Calculated properties

Compound	Symmetry	System	measured	Method	Result
Hf2SnSb3	P-4m2	-	-	r²SCAN	unit-cell parameter a 4.060 Å; lattice parameter c 8.662 Å; crystallographic density D_x 9.781 g cm⁻³; mean distance to the closest neighbouring atom 2.965 Å; shortest Sn–X distance (X in the first shell) 2.871 Å; distance from tin to the furthest atom in its first coordination sphere 3.071 Å
ordered Mg0.5Cd0.25Zn0.25O	P4mm	-	-	r²SCAN	unit-cell parameter a 3.106 Å; lattice parameter c 8.796 Å; crystallographic density D_x 5.684 g cm⁻³; mean distance to the closest neighbouring atom 2.088 Å; shortest Mg–X distance (X in the first shell) 2.019 Å; distance from magnesium to the furthest atom in its first coordination sphere 2.197 Å
BeHgZnS3	Imm2	(100)-plane biaxial strain: +1.5%	-	r²SCAN	unit-cell parameter a 3.696 Å; cell length b 3.804 Å; lattice parameter c 17.01 Å; crystallographic density D_x 5.153 g cm⁻³; mean distance to the closest neighbouring atom 2.293 Å; shortest Hg–X distance (X in the first shell) 2.557 Å
AlPO4	P2_1	(001)-plane biaxial strain: +2.4%	unstrained AlPO4 (berlinite (α-quartz type), P3121): density = 2.618 g/cm³ (298 K, X-ray diffraction)	HSE06	unit-cell parameter a 5.204 Å; cell length b 8.652 Å; lattice parameter c 5.145 Å; crystallographic density D_x 2.025 g cm⁻³; mean distance to the closest neighbouring atom 1.555 Å; shortest Al–X distance (X in the first shell) 1.728 Å